Simulation summary

compound & system & functional & mean bond length from Hg to the ligand's sulfuryl O [Å] & average Hg–OH bond length [Å] & average Hg–OH₂ bond length [Å] & number of solute–outer water hydrogen bonds with the solute as donor & number of H-bonds accepted by the solute from the outer waters \\
\hline
[Hg(SO$_4$)(OH)(H$_2$O)$_2$]⁻(aq) & seesaw, singlet, ligand bound by 1 sulfuryl O; ligand, in any protonation state: sulfate & B3LYP-D4/C-PCM with 12 explicit outer waters & 2.083 & 2.046 & 2.683 & 5 & 8 \\